Computed values

When a silver-for-hafnium substitution (Ag_Hf) in m-HfO2 is calculated with DD-RSH-CAM, the nearest-neighbor Ag-O distance (charge state +1) is 1.94 Å, the silver displacement from the lattice site in the +1 charge state is 0.29 Å, the nearest-neighbor Ag-O distance (charge state 0) is 1.95 Å, the silver displacement from the lattice site in the 0 charge state is 0.30 Å, the nearest-neighbor Ag-O distance (charge state -1) is 1.92 Å and the silver displacement from the lattice site in the -1 charge state is 0.74 Å.
We ran ωB97M-V/SMD//B3LYP-D4 with 12 explicit outer waters on the reaction [MoO4]²⁻ + C2H4O3 ⇌ [MoO3(C2H2O3)]²⁻ + H2O in aqueous solution (ligand, in any protonation state: glycolate) (remark: not checked against measurements, and ωB97M-V/SMD's mean absolute error on binding constants is 1.8 log units) and found that its base-10 logarithm of the equilibrium constant at 25 °C is 3.0 and its standard Gibbs free energy of reaction at 25 °C is -16.9 kJ/mol.
We ran r²SCAN + T-matrix and Boltzmann transport on In on B's site in BN (F-43m) (neutral, 1e20 defects/cm³) (remark: this method missed its lab check) and found that its mean rate of pure mass-difference scattering of phonons by defects at 3 THz is 2.4 ns⁻¹, its mean rate of pure mass-difference scattering of phonons by defects at 4 THz is 12 ns⁻¹, its mean rate of pure mass-difference scattering of phonons by defects at 6 THz is 480 ns⁻¹, its mean rate of pure mass-difference scattering of phonons by defects at 8 THz is 300 ns⁻¹, its mean rate of pure mass-difference scattering of phonons by defects at 12 THz is 68 ns⁻¹ and its mean rate of pure mass-difference scattering of phonons by defects at 16 THz is 58 ns⁻¹.
When an O atom (of a hydroxyl; neighbours Ga at 1.92 Å (which has 4 O), Zn at 1.96 Å (4 O), Zn at 2.39 Å (5 O); H at 0.974 Å; 0.97 Å from the defect) at interstitial H (charge +1; as a hydroxyl; nearest metals Zn at 2.3 Å, Ga at 2.4 Å, Zn at 2.8 Å, Zn at 2.9 Å and Zn at 3.1 Å) in a-InGaZnO4 at a low density of 5.53 g/cm³ is calculated with LAK with a full core hole on r²SCAN geometries (remark: such values missed their lab check; a learned potential made the glass), the ΔE_onset (O K-edge XAS, relative to the same atom without the defect) is 1.80 eV and the ΔE_centroid (O K-edge XAS, relative to the same atom without the defect) is 0.64 eV.
We ran HSE06 on r²SCAN geometries on cobalt hopping between interstitial positions in MoC (P-6m2) (remark: not checked against measurements; a hybrid on so coarse a k-mesh is unreliable in a metal) and found that its migration barrier within the (001) plane is 1.76 eV.
We ran ωB97M-V//ωB97X-D3(BJ) on the gas-phase dissociative ionization e⁻ + CF3OCF=CF2 → CF3OCCF2⁺ + F + 2 e⁻ (parent molecule: perfluoro(methyl vinyl ether)) and found that its thermodynamic threshold energy at 0 K is 14.14 eV.
When the gas-phase dissociation CFI⁺ → CI + F⁺ is calculated with ωB97M-V//ωB97X-D3(BJ) (remark: not checked against measurements), the reaction energy for dissociation at 0 K is 13.14 eV.
We ran HISS on F_O in amorphous Ga-Zn oxide (Ga:Zn = 1:5) (O site with d(O–Ga) = 1.81 Å and d(O–Zn) = 1.86, 1.92 Å in the defect-free cell) (remark: a learned potential made the glass; not checked against measurements; one site in one model) and found that its V_O filling energy per ½F2 (charge 0 vacant, +1 occupied, εF at the CBM, negative if energy is released) is -4.15 eV and its V_O filling energy per ½F2 (charge +2 vacant, +1 occupied, εF at the CBM, negative if energy is released) is -4.79 eV.